Simulation summary

Within r2SCAN+rVV10, the (11$\bar{2}$0) surface plane of AlS$_{5}$ScZn$_{2}$ in R3m is found to have a surface energy σ of 0.70 J/m².